Within MACE-MPA-0 (machine-learned potential), GaAl2B2Sb5 (R3m) is found to have a formation energy of 0.19 eV atom⁻¹.

intermetallic Ta2Cd (#139) was studied in DFT-HSE06, where its formation energy equals 0.33 eV atom⁻¹.